{"compound": "tetragonal SnIr4La2Si3", "space_group": "P-4m2, No. 115", "method": "r2SCAN", "mean interband ε2 from 800 to 2500 nm": 29}
{"compound": "triclinic Fe3CuCs2F12", "space_group": "P-1, No. 2", "method": "HSE06", "theoretical band gap [eV]": 1.2}